DFT results

Compound, Case, Theory, Remark, Result
gaseous WF3, name: tungsten trifluoride, r2SCAN-D4//ωB97X-D3(BJ), not checked against measurements; a ground state's spin is unsure, ionization energy without geometry relaxation 8.92 eV; vertical electron affinity EA_v 1.10 eV; AEA 1.11 eV
gaseous Hf(NEtMe)4, name: tetrakis(ethylmethylamido)hafnium (TEMAH), r2SCAN-D4//ωB97X-D3(BJ), not checked against measurements, ionization energy without geometry relaxation 6.58 eV; adiabatic IE 6.50 eV